- methylated a-SiO2 representing SiOCH, with surface densities of 2.8 nm⁻² for Si-CH3 and 1.4 nm⁻² for OH, reaction [C4H10O3P]* + Ru(tmm)(CO)3 → [C4H10O3P]Ru(tmm)(CO)2* + CO (Ru(tmm)(CO)3 = tricarbonyl(trimethylenemethane)ruthenium) at a full inhibitor layer of butylphosphonic acid (bound by BuPO3H2 + OH* → PC4H10O3* + H2O; 0.7 per nm²), lateral cell area 1.45 nm², under 10 Pa of gas: transition-state theory on rev-vdW-DF2//r2SCAN+rVV10 (remark: not checked against measurements; an unconfirmed saddle; one patch of a glass that a learned potential made; the slab may have a lower form; with estimated vibrations) log10 of the net rate per site in s⁻¹, ignoring competing reactions (150 °C) -17.0, log10 of the net rate per site in s⁻¹, ignoring competing reactions (250 °C) -13.9, log10 of the net rate per site in s⁻¹, ignoring competing reactions (350 °C) -11.7
- pristine Cu(111), reaction [C4H10N]* + Ru(EtCp)2 → EtCp* + [C4H10N]Ru(EtCp) (Ru(EtCp)2 = bis(ethylcyclopentadienyl)ruthenium) at a full inhibitor layer of butylamine (bound by BuNH2 → C4H10N* + ½ H2; 6.1 per nm²), 1.48 nm² periodic slab model: r2SCAN+rVV10 (remark: not checked against measurements; a surface atom is drawn up, over an unknown barrier; an inhibitor lifts off the surface, over an unknown barrier; from a constrained structure, not a true saddle) transition-state energy (relative to the separated reactants) 5.73 eV, activation barrier (from the adsorbed state) 6.15 eV
- Co(CO)3(NO)(ads) → Co(CO)3(ads) + NO(ads) on CoSi2(111) (Si termination, Si precoverage 16.1 nm⁻²), periodic surface cell of 1.12 square nanometres: optB88-vdW//rev-vdW-DF2 (remark: the same calculation in rev-vdW-DF2 missed its lab check on clean surfaces' barriers) activation barrier from the adsorbed reactant 1.00 eV, reverse activation barrier from the separately adsorbed products 0.53 eV, energy of the transition state relative to the gas-phase reactant 0.09 eV
- glassy InGaZnO4, O atom (bonded to 1 Ga and 3 Zn; 2.71 Å from the defect) at an O vacancy (charge 0; the missing O was bonded to 1 In, 1 Ga and 2 Zn; nearest metals Ga at 1.5 Å, Zn at 1.7 Å, In at 2.3 Å, Zn at 2.6 Å and Zn at 3.3 Å): r²SCAN (remark: not checked against measurements; a learned potential made the glass; with the core hole its sign may differ) initial-state O 1s binding-energy shift (relative to its element's mean in the defect-free film) 0.20 eV, initial-state O 1s binding-energy shift (relative to the same atom without the defect) 0.03 eV
- reaction Ru(cymene)(tmm)(g) + 4 CH3CH(CH3)OH(g) → Ru(s) + 4 CH3C(CH3)O(g) + 7 C2H4(g), cymene: p-cymene, tmm: trimethylenemethane: optB88-vdW//rev-vdW-DF2 (remark: this method missed its lab check, putting depositions too far uphill) electronic reaction energy 4.66 eV, reaction free energy with each gas at 1 bar (200 °C) -1.16 eV, reaction free energy with each gas at 1 bar (300 °C) -2.22 eV, reaction free energy with each gas at 1 bar (400 °C) -3.28 eV
- a free-standing (-111) film of 5 cation layers cut from monoclinic (P21/c) HfO2, with 1 H2O taken up on each face per 44 Å² cell: r2SCAN on r2SCAN+rVV10 geometries (remark: not checked against measurements) energy relative to the bulk monoclinic (P21/c) phase and free H2O at 0 K 189.9 meV per cation
- substitutional Mg on an In site with added H near the amorphous HfO2/amorphous In2O3 interface, in the amorphous In2O3, 3.0 Å away from interface 1: HSE06 (remark: one site in one model; a metastable level; the glass itself may hold the carrier; this method missed its lab check) transition level above valence band of amorphous In2O3 (+1/0) 0.89 eV
- CH3CH2CH2 adsorbed on Mo/N-terminated β-Mo2N(001): optB88-vdW//rev-vdW-DF2 (remark: the same calculation in rev-vdW-DF2 missed its lab check) formation energy (against CH4(g) and H2(g)) 1.25 eV
- vapor-phase oxidative addition (OA) step Co(CO)3 + N2H4 → Co(NH2)2(CO)3: PW6B95-D3(BJ)//ωB97X-D3(BJ) (remark: the same calculation in ωB97M-V missed its lab check on activation energies) activation enthalpy at 298 K (from separated reactants, doublet path) 93.5 kJ/mol
- reaction Al(NCO)3(g) + e⁻ → Al(NCO)2⁺(g) + NCO(g) + 2e⁻: B2GP-PLYP-D3(BJ)//ωB97X-D3(BJ) (remark: not checked against measurements) thermochemical threshold energy at 0 K 12.99 eV
- complex of Ti(CH3)Br3 with Al(CH3)2Br formed when TiBr4 and Al(CH3)3 exchange ligands in the gas phase, spin multiplicity 1: ωB97X-D3(BJ) entropy at 298 K and 1 bar relative to the separated reactants -159.1 J/(mol K), Br-Al distance (additional bond between the two reactants) 2.45 Å, Br-Al Mayer bond order (additional bond between the two reactants) 0.58, total Hirshfeld charge on the first reactant's atoms 0.01 e
- gas-phase DEA channel SnF2(OH) + e⁻ → SnF2 + OH⁻: r2SCAN-D4//ωB97X-D3(BJ) (remark: not checked against measurements) thermochemical threshold energy at 0 K 0.10 eV